Calculated properties

rev-vdW-DF2 run on L12 Ni3Fe (space group Pm-3m), biaxially strained by +2% in the (001) plane, cell otherwise fixed finished: average DOS within approximately ±0.2 eV of the Fermi level = 0.812 states/eV per atom, spin polarization P close to the Fermi level = -61.77 %, maximum local spin moment = 2.874 Bohr magnetons, E_strained − E_unstrained = 11.74 meV/atom, mean in-plane stress σ_∥ (positive = tensile) = 8.119 GPa; vs experiment: unstrained Ni3Fe (Cu3Au type, Pm-3m): ordered moment 2.97 μB (for Fe, ordered, neutron diffraction)
PBE+SOC run on PtSn2 (space group Fm-3m), at the lattice parameters of PtGa2 finished: average DOS within approximately ±0.2 eV of the Fermi level = 0.289 states/eV per atom, mean Fermi velocity ⟨v_F⟩ = 7.510 10⁵ m/s
optB88-vdW run on ordered Hf0.75Ti0.25N (space group Pm-3m), under biaxial strain of +2% in the (111) plane finished: average DOS within approximately ±0.2 eV of the Fermi level = 0.385 states/eV per atom
WC run on IrCo2Ni (space group P4/mmm) (remark: not the ground state) finished: average DOS within approximately ±0.2 eV of the Fermi level = 1.445 states/eV per atom, mean Fermi velocity ⟨v_F⟩ = 2.689 10⁵ m/s, spin polarization P close to the Fermi level = -33.44 %, maximum local spin moment = 1.543 Bohr magnetons
rev-vdW-DF2 run on MoRu3 (space group P-6m2) finished: average DOS within approximately ±0.2 eV of the Fermi level = 0.964 states/eV per atom, mean Fermi velocity ⟨v_F⟩ = 4.762 10⁵ m/s
PBE+D3(BJ) run on zinc metagermanate (space group R3m) finished: average DOS within approximately ±0.2 eV of the Fermi level = 0.152 states/eV per atom
PBEsol run on ZrMoN2 (space group P-3m1), under biaxial strain of +0.5% in the (0001) plane (remark: doubtful) finished: average DOS within approximately ±0.2 eV of the Fermi level = 0.334 states/eV per atom
PW91 run on MoSi4C5 (space group P3m1), +3% [0001] uniaxial strain, lateral dimensions fixed finished: average DOS within approximately ±0.2 eV of the Fermi level = 0.186 states/eV per atom
rev-vdW-DF2 run on HfNbTe4 (space group P2/m), on the lattice of HfVTe4 finished: average DOS within approximately ±0.2 eV of the Fermi level = 0.594 states/eV per atom
r2SCAN run on CdMn3Te4 (space group P-3m1), at a pressure of 6 GPa finished: average DOS within approximately ±0.2 eV of the Fermi level = 0.062 states/eV per atom, spin polarization P close to the Fermi level = 46.84 %, maximum local spin moment = 4.099 Bohr magnetons
vdW-DF-cx run on MnFeCo (space group P3m1) finished: average DOS within approximately ±0.2 eV of the Fermi level = 1.401 states/eV per atom, mean Fermi velocity ⟨v_F⟩ = 2.871 10⁵ m/s, spin polarization P close to the Fermi level = -1.38 %, maximum local spin moment = 0.585 Bohr magnetons
PBEsol run on Si4CGe3 (space group Amm2), +1.5% uniaxial strain along [100] finished: average DOS within approximately ±0.2 eV of the Fermi level = 0.136 states/eV per atom
PBEsol run on bismuth trioxide (space group Pn-3m) (remark: doubtful) finished: average DOS within approximately ±0.2 eV of the Fermi level = 0.404 states/eV per atom
r2SCAN run on NaPbAs (space group P42/mmc) finished: average DOS within approximately ±0.2 eV of the Fermi level = 0.227 states/eV per atom
PBE run on Sr2CeWS6 (space group P4/mmm), at a pressure of 4 GPa (remark: doubtful) finished: average DOS within approximately ±0.2 eV of the Fermi level = 0.425 states/eV per atom, maximum local spin moment = 0.000 Bohr magnetons
PBE+D3(BJ) run on GeSSe (space group P3m1) finished: average DOS within approximately ±0.2 eV of the Fermi level = 0.182 states/eV per atom, VRH shear modulus G = 22.10 GPa, polycrystalline Young's modulus (Hill) = 55.98 GPa, C11 = 127.5 GPa, C12 = 46.29 GPa, C13 = 15.12 GPa